Calculated properties

GaF6³⁻ (aq), oct., spin mult. 1 by ωB97M-V/SMD//B3LYP-D4 with no outer waters => E(HOMO) -10.710 eV, E_LUMO (possibly a diffuse state) 0.979 eV, continuum-model energy of solvation -1919.2 kJ mol⁻¹, molecular dipole moment referenced to the center of mass 0.01 D